Relaxed structures from a DFT study of the In vacancy at the P core of the perfect 60° dislocation in InP (F-43m)

They can include metastable forms and reference structures, such as a clean host or a free molecule. Learned potentials proposed many of the starting structures, and made any amorphous part.

The defect in the dipole's cell (In287P288, charge -3), relaxed in r2SCAN:
575
Lattice="19.6787 -20.5315 -0.9592 23.5939 20.5315 0.4259 0 0 16.707" pbc="T T T"
P 25.759 -0.461 -0.31
P 11.24 -0.673 -0.155
P 23.921 -3.84 -0.029
In 19.024 -2.97 -0.029
In 26.34 -2.977 -0.026
In 24.031 -16.688 0.145
P 21.702 -7.255 0.143
In 24.11 -6.402 0.114
P 16.675 -3.873 0.07
P 31.578 -3.545 0.101
P 21.555 -17.535 0.183
In 16.819 -16.689 0.249
P 24.156 -14.106 0.215
In 26.599 -13.263 0.23
In 19.352 -13.246 0.25
P 26.644 -10.667 0.209
In 21.778 -9.82 0.206
In 29.071 -9.771 0.243
P 29.084 -7.162 0.162
In 16.884 -6.42 0.218
In 31.516 -6.19 0.205
P 16.958 -14.131 0.321
P 19.376 -10.684 0.259
In 14.61 -9.868 0.383
P 14.533 -7.334 0.392
In 11.959 -3.093 0.43
In 34.227 -2.891 0.388
P 12.234 -10.733 0.52
P 42.198 -0.46 0.549
In 9.768 -6.504 0.573
P 9.642 -3.987 0.618
P 35.141 -0.455 0.601
In 37.58 0.422 0.558
P 7.39 -7.321 0.728
In 5.506 -2.91 0.809
P 38.017 2.957 0.757
In 35.842 7.275 0.881
P 6.433 -0.458 0.975
In 33.411 4.021 0.961
P 33.429 6.539 1.005
In 1.402 0.451 1.051
In 31.012 10.691 1.086
In 9.139 0.388 1.154
P 9.311 2.95 1.168
P 31.069 3.13 1.19
In 28.654 7.362 1.19
P 28.611 9.888 1.201
In 11.836 3.715 1.346
P 11.79 6.335 1.296
P 26.307 6.415 1.318
P 21.493 9.823 1.345
P 14.212 9.869 1.277
In 16.651 10.704 1.336
In 23.894 10.704 1.302
P 16.727 13.282 1.327
P 23.975 13.261 1.324
In 26.373 14.177 1.258
P 26.647 16.72 1.33
In 26.461 3.863 1.404
P 19.121 6.405 1.407
In 14.205 7.261 1.353
In 21.527 7.262 1.387
In 19.177 14.112 1.357
P 19.416 16.671 1.414
In 21.879 17.56 1.413
P 16.861 2.984 1.496
P 24.102 2.965 1.501
In 19.271 3.841 1.511
P 14.909 -0.507 1.639
In 17.268 0.437 1.708
In 24.506 0.429 1.736
P 22.135 -0.458 1.763
P 29.315 -0.405 1.766
In 22.646 -2.984 2.035
P 20.257 -3.846 2.076
P 27.665 -3.79 2.099
In 15.458 -3.005 2.136
In 30.115 -2.861 2.133
In 31.513 0.74 2.087
P 25.363 -7.242 2.216
In 20.473 -6.401 2.225
In 27.785 -6.361 2.236
P 17.958 -17.568 2.328
In 20.382 -16.667 2.273
P 20.532 -14.103 2.334
In 22.955 -13.247 2.303
P 22.99 -10.674 2.297
P 30.274 -10.692 2.346
In 25.412 -9.819 2.29
P 18.092 -7.274 2.306
P 32.723 -7.133 2.321
In 15.801 -13.253 2.42
In 18.181 -9.827 2.352
P 15.802 -10.709 2.458
In 13.33 -6.489 2.482
In 35.2 -6.363 2.456
P 13.171 -3.96 2.474
P 35.396 -3.793 2.5
In 37.917 -2.977 2.543
In 11.023 -9.88 2.598
P 10.966 -7.358 2.635
In 41.066 0.427 2.645
P 38.615 -0.482 2.674
In 34.171 0.621 2.713
In 6.279 -6.422 2.84
In 8.777 -3.145 2.863
In 36.932 3.894 2.866
P 37.011 6.429 2.949
P 6.376 -3.884 2.955
P 34.547 3.132 3.016
P 2.623 -0.433 3.098
In 5.164 0.42 3.051
In 32.245 7.362 3.106
P 5.539 2.982 3.205
P 32.208 9.882 3.158
In 8.035 3.78 3.261
In 29.93 4.064 3.263
P 8.123 6.377 3.289
P 29.845 6.578 3.268
In 27.442 10.741 3.301
P 27.477 13.278 3.349
P 9.595 -0.732 3.392
In 10.569 7.222 3.374
In 25.118 7.28 3.409
P 17.867 9.827 3.427
P 25.067 9.833 3.387
In 20.29 10.681 3.432
In 13.001 10.779 3.353
P 20.378 13.245 3.437
In 22.8 14.128 3.416
In 25.509 17.599 3.418
P 13.15 2.875 3.467
P 27.649 2.993 3.488
P 15.456 6.397 3.459
P 22.733 6.399 3.479
In 17.881 7.253 3.485
P 23.065 16.681 3.473
In 13.603 0.306 3.649
P 20.511 2.974 3.62
In 15.563 3.81 3.558
In 22.896 3.843 3.579
P 18.522 -0.445 3.838
In 20.902 0.43 3.826
In 28.043 0.457 3.818
P 25.7 -0.469 3.864
P 23.91 -3.844 4.149
In 19.024 -2.97 4.145
P 16.675 -3.871 4.244
In 26.328 -2.975 4.156
In 24.019 -16.685 4.346
P 21.695 -7.259 4.321
P 29.081 -7.171 4.34
In 24.103 -6.404 4.292
P 31.573 -3.537 4.277
P 21.556 -17.536 4.352
In 16.807 -16.698 4.426
P 24.154 -14.107 4.391
In 26.599 -13.272 4.42
In 19.347 -13.25 4.43
P 19.372 -10.687 4.437
P 26.643 -10.676 4.386
In 21.774 -9.824 4.385
In 29.071 -9.781 4.423
In 16.883 -6.417 4.392
In 31.509 -6.18 4.386
P 16.953 -14.139 4.496
P 11.472 -0.686 4.531
In 14.608 -9.862 4.553
P 14.529 -7.327 4.557
In 12.071 -3.141 4.632
In 34.214 -2.815 4.572
P 12.225 -10.71 4.666
P 42.244 -0.472 4.695
In 9.811 -6.623 4.782
In 37.462 0.408 4.768
P 7.397 -7.333 4.909
P 9.79 -4.134 4.92
P 34.986 -0.359 4.893
P 38.008 2.935 4.932
In 35.84 7.295 5.044
In 5.365 -2.928 5.073
In 33.412 4.028 5.137
In 1.441 0.449 5.187
P 33.433 6.548 5.171
P 6.079 -0.444 5.272
In 31.487 0.696 5.271
P 31.039 3.235 5.35
In 31.006 10.681 5.264
In 8.584 0.415 5.415
P 9.23 2.921 5.396
In 28.647 7.365 5.371
P 28.604 9.89 5.381
In 11.797 3.631 5.527
P 11.775 6.278 5.475
P 26.302 6.416 5.494
In 14.186 7.233 5.53
P 14.206 9.847 5.454
P 21.485 9.818 5.522
In 16.645 10.687 5.51
In 23.886 10.698 5.481
P 16.732 13.266 5.497
P 23.95 13.254 5.506
In 19.18 14.105 5.526
In 26.345 14.161 5.454
P 26.549 16.709 5.534
In 26.455 3.864 5.562
P 19.114 6.401 5.584
In 21.522 7.257 5.564
P 19.43 16.661 5.574
In 21.897 17.552 5.563
P 16.855 2.973 5.679
P 24.097 2.964 5.681
In 19.263 3.837 5.689
P 14.927 -0.526 5.827
P 29.276 -0.378 5.938
In 17.271 0.426 5.903
In 24.49 0.427 5.931
P 22.117 -0.459 5.96
In 22.64 -2.985 6.214
P 20.25 -3.845 6.258
P 27.665 -3.787 6.273
In 15.49 -3.004 6.335
In 30.104 -2.811 6.289
P 25.361 -7.243 6.39
In 20.466 -6.401 6.403
In 27.782 -6.355 6.409
P 17.964 -17.572 6.498
In 20.387 -16.674 6.455
P 20.534 -14.108 6.509
In 22.956 -13.252 6.488
P 22.989 -10.678 6.474
P 30.273 -10.71 6.522
In 18.173 -9.829 6.53
In 25.41 -9.82 6.467
P 18.083 -7.272 6.485
P 32.726 -7.143 6.49
In 15.787 -13.269 6.593
P 15.796 -10.722 6.626
In 35.202 -6.371 6.619
P 35.408 -3.806 6.644
In 13.349 -6.517 6.674
P 13.223 -3.998 6.697
In 37.926 -2.984 6.705
In 11.038 -9.932 6.785
P 11.001 -7.423 6.848
P 38.659 -0.498 6.802
In 41.096 0.421 6.784
In 6.277 -6.444 7.021
In 8.767 -3.173 7.046
In 36.889 3.859 7.023
P 6.367 -3.912 7.141
In 33.722 0.609 7.069
P 36.996 6.404 7.107
P 34.504 3.08 7.189
P 2.47 -0.43 7.323
In 32.239 7.353 7.272
P 32.209 9.87 7.33
In 4.939 0.456 7.364
P 5.5 2.989 7.414
In 29.91 4.068 7.432
P 9.502 -0.74 7.528
In 8.008 3.781 7.506
P 8.11 6.376 7.485
P 29.837 6.583 7.45
In 27.438 10.727 7.487
In 12.997 10.769 7.528
P 27.471 13.264 7.532
P 13.127 2.851 7.648
P 15.443 6.383 7.637
In 10.566 7.197 7.556
In 25.112 7.274 7.586
P 17.856 9.816 7.606
P 25.06 9.826 7.565
In 20.278 10.671 7.61
P 20.358 13.235 7.617
In 22.775 14.117 7.601
In 25.43 17.594 7.634
P 27.631 3.013 7.665
In 15.537 3.796 7.731
P 22.728 6.393 7.657
In 17.868 7.241 7.663
P 23.007 16.671 7.662
In 13.539 0.274 7.797
P 20.502 2.97 7.799
In 22.89 3.837 7.757
In 20.88 0.427 8.027
In 28.054 0.49 7.965
P 25.713 -0.458 8.05
P 18.491 -0.444 8.054
P 23.912 -3.842 8.326
In 19.031 -2.966 8.335
In 26.329 -2.966 8.322
P 31.594 -3.531 8.428
P 21.546 -17.534 8.544
P 21.694 -7.257 8.497
P 29.089 -7.163 8.508
In 24.103 -6.403 8.466
In 31.518 -6.172 8.549
P 16.685 -3.862 8.451
In 16.809 -16.698 8.595
In 24.021 -16.684 8.576
P 24.152 -14.102 8.579
In 19.347 -13.253 8.606
In 26.596 -13.261 8.615
P 19.369 -10.688 8.614
P 26.644 -10.665 8.562
In 21.772 -9.823 8.561
In 29.073 -9.773 8.592
In 16.887 -6.41 8.581
P 16.951 -14.138 8.671
In 14.622 -9.882 8.732
P 14.548 -7.353 8.743
In 34.258 -2.846 8.73
P 11.387 -0.668 8.685
P 12.247 -10.748 8.847
In 12.025 -3.124 8.784
P 42.164 -0.469 8.896
P 35.126 -0.411 8.947
In 37.551 0.414 8.892
In 9.802 -6.646 8.955
P 7.393 -7.365 9.084
P 9.77 -4.163 9.096
P 38.008 2.95 9.095
In 35.855 7.267 9.213
In 5.342 -2.945 9.259
In 33.435 4.063 9.279
P 33.435 6.57 9.345
In 1.339 0.464 9.42
In 31.007 10.654 9.44
P 6.016 -0.466 9.452
In 31.6 0.736 9.509
P 31.073 3.227 9.479
P 9.209 2.85 9.592
In 28.652 7.347 9.56
P 14.2 9.837 9.63
P 28.603 9.869 9.566
In 26.331 14.149 9.633
In 8.573 0.302 9.661
In 11.748 3.591 9.705
In 26.443 3.871 9.736
P 11.766 6.254 9.659
P 26.298 6.418 9.676
In 14.172 7.22 9.709
In 21.511 7.246 9.741
P 21.475 9.807 9.698
In 16.637 10.682 9.688
In 23.875 10.686 9.659
P 23.938 13.241 9.682
P 16.718 13.262 9.675
In 19.164 14.1 9.708
P 26.524 16.693 9.71
P 19.104 6.386 9.76
P 19.397 16.658 9.76
In 21.852 17.551 9.756
P 16.828 2.963 9.855
P 24.093 2.958 9.861
In 19.243 3.819 9.867
P 29.382 -0.373 10.032
P 14.78 -0.511 10.093
P 22.133 -0.459 10.143
In 17.167 0.409 10.099
In 24.508 0.424 10.115
P 20.256 -3.844 10.444
P 27.678 -3.777 10.439
In 22.645 -2.986 10.394
In 30.126 -2.833 10.441
In 15.467 -2.976 10.521
In 20.377 -16.676 10.643
In 25.413 -9.812 10.643
P 25.368 -7.234 10.565
In 20.471 -6.4 10.583
In 27.792 -6.35 10.577
P 17.951 -17.572 10.679
P 20.532 -14.107 10.689
In 22.955 -13.245 10.67
P 22.991 -10.67 10.651
P 30.275 -10.692 10.691
In 18.176 -9.827 10.71
P 18.088 -7.271 10.67
P 32.726 -7.133 10.662
In 15.795 -13.263 10.774
P 15.799 -10.717 10.818
In 13.343 -6.54 10.839
In 35.203 -6.367 10.802
P 13.216 -4.019 10.824
P 35.403 -3.799 10.841
In 37.918 -2.976 10.897
In 11.042 -9.977 10.952
P 11.007 -7.475 11.002
P 38.614 -0.481 11.011
In 41.064 0.422 11.009
In 33.946 0.607 11.02
In 6.261 -6.471 11.186
In 8.697 -3.169 11.181
In 36.911 3.878 11.199
P 6.312 -3.963 11.32
P 34.526 3.102 11.337
P 37.003 6.418 11.297
P 2.453 -0.438 11.492
In 32.242 7.335 11.457
P 32.205 9.849 11.513
In 4.953 0.403 11.6
P 5.54 2.956 11.599
In 29.931 3.991 11.592
P 29.854 6.517 11.625
P 8.117 6.364 11.654
In 10.555 7.218 11.721
P 25.048 9.814 11.743
In 27.427 10.708 11.663
In 12.999 10.78 11.698
P 27.455 13.237 11.705
P 27.633 3.008 11.835
In 8.088 3.739 11.759
P 15.439 6.374 11.813
P 22.72 6.387 11.834
In 17.863 7.233 11.836
In 25.104 7.266 11.766
P 17.853 9.809 11.781
In 20.274 10.666 11.786
P 20.353 13.229 11.793
In 22.769 14.112 11.777
P 22.99 16.665 11.836
In 25.407 17.596 11.805
P 9.074 -0.76 11.923
P 13.081 2.878 11.866
In 15.514 3.782 11.911
In 22.886 3.833 11.933
P 20.499 2.965 11.973
In 13.423 0.325 12.145
In 28.157 0.51 12.09
P 18.488 -0.45 12.206
P 25.802 -0.446 12.211
In 20.877 0.422 12.192
P 23.927 -3.834 12.502
In 19.017 -2.97 12.514
In 26.346 -2.967 12.495
In 24.113 -6.397 12.642
P 16.665 -3.862 12.626
P 31.576 -3.54 12.611
P 21.553 -17.539 12.721
In 24.029 -16.69 12.715
P 26.646 -10.665 12.738
In 21.777 -9.818 12.738
P 21.704 -7.253 12.674
P 29.086 -7.161 12.684
In 31.516 -6.184 12.726
In 16.806 -16.697 12.777
P 24.16 -14.105 12.752
In 26.608 -13.262 12.773
In 19.347 -13.25 12.782
P 19.375 -10.686 12.791
In 29.073 -9.772 12.765
In 16.876 -6.411 12.756
P 11.098 -0.859 12.798
P 16.952 -14.137 12.853
In 14.607 -9.868 12.917
P 14.528 -7.333 12.935
In 11.981 -3.286 12.907
In 34.214 -2.857 12.915
P 12.23 -10.732 13.05
In 9.795 -6.76 13.11
P 42.211 -0.473 13.082
P 34.98 -0.377 13.127
In 37.467 0.429 13.085
P 9.734 -4.296 13.162
P 7.371 -7.399 13.253
P 37.998 2.952 13.279
In 5.229 -2.911 13.39
In 35.848 7.277 13.403
P 6.166 -0.593 13.539
In 33.452 4.022 13.457
P 33.436 6.539 13.527
In 1.404 0.445 13.621
In 30.989 10.627 13.618
P 9.328 2.721 13.739
P 31.086 3.188 13.69
In 28.655 7.311 13.724
P 28.592 9.836 13.736
P 11.801 6.357 13.828
P 14.217 9.875 13.804
In 23.87 10.68 13.837
In 26.317 14.127 13.801
In 11.668 3.736 13.874
In 26.453 3.856 13.926
P 19.105 6.391 13.937
P 26.297 6.402 13.851
In 21.511 7.247 13.918
In 14.204 7.27 13.882
P 21.472 9.806 13.877
In 16.654 10.7 13.864
P 23.926 13.231 13.86
P 16.733 13.274 13.851
In 19.179 14.109 13.886
P 19.417 16.664 13.94
P 26.468 16.658 13.882
In 21.879 17.552 13.947
P 16.839 2.967 14.026
P 24.1 2.954 14.032
In 19.251 3.826 14.04
P 14.817 -0.51 14.25
P 22.158 -0.456 14.296
P 29.324 -0.41 14.265
In 17.202 0.416 14.25
In 24.54 0.422 14.263
P 20.262 -3.845 14.612
P 27.676 -3.785 14.623
In 22.65 -2.984 14.566
In 30.13 -2.872 14.65
In 31.452 0.836 14.562
P 25.369 -7.236 14.744
In 15.432 -3 14.693
P 9.974 -0.6 14.737
In 20.382 -16.67 14.809
In 22.957 -13.244 14.834
P 22.993 -10.67 14.827
In 25.415 -9.813 14.818
P 18.092 -7.271 14.837
P 32.727 -7.129 14.843
In 20.475 -6.4 14.756
In 27.792 -6.358 14.759
P 17.956 -17.568 14.855
P 20.535 -14.104 14.864
P 30.275 -10.677 14.875
In 18.18 -9.825 14.882
In 15.8 -13.253 14.952
P 15.802 -10.709 14.991
In 13.324 -6.499 15.033
In 35.206 -6.368 14.974
P 13.154 -3.972 15.04
P 35.405 -3.799 15.005
In 8.817 -2.978 15.109
In 37.925 -2.981 15.073
In 11.031 -9.93 15.162
P 10.981 -7.418 15.226
P 38.626 -0.485 15.15
In 41.077 0.426 15.162
In 6.303 -6.407 15.347
In 34.086 0.654 15.318
P 6.44 -3.88 15.383
In 36.939 3.899 15.391
P 34.549 3.148 15.547
P 37.008 6.433 15.481
In 5.137 0.387 15.596
In 32.252 7.34 15.637
P 2.566 -0.438 15.696
P 5.561 2.961 15.745
In 8.094 3.754 15.683
P 32.205 9.857 15.694
In 29.94 4.018 15.815
P 8.125 6.371 15.828
P 29.859 6.534 15.81
In 27.447 10.735 15.829
In 10.559 7.238 15.89
In 25.115 7.276 15.941
P 25.068 9.828 15.916
In 13.004 10.785 15.877
P 27.497 13.272 15.867
P 13.141 2.953 15.982
P 27.645 3 16.021
P 15.463 6.414 15.988
P 22.731 6.396 16.008
In 17.885 7.259 16.017
P 17.866 9.832 15.961
In 20.287 10.682 15.967
P 20.367 13.244 15.975
In 22.785 14.124 15.96
P 23.026 16.676 16.031
In 25.454 17.608 16.001
P 20.508 2.972 16.145
In 15.564 3.832 16.084
In 22.896 3.839 16.107
In 13.555 0.424 16.273
In 20.9 0.428 16.346
In 28.1 0.488 16.339
P 18.516 -0.448 16.358
